Computed values

the aqueous equilibrium [Ti(H2O)6]³⁺ + NO3⁻ ⇌ [Ti(NO3)(H2O)5]²⁺ + H2O, ligand, in any protonation state: nitrate / ωB97M-V/SMD//B3LYP-D4 with no outer waters (remark: this method missed its lab check; the method's mean absolute error on like measurements is 9.3 log units) / log10 of the complex formation constant at 25 °C 5.6 / standard-state reaction Gibbs free energy (25 °C) -31.9 kJ/mol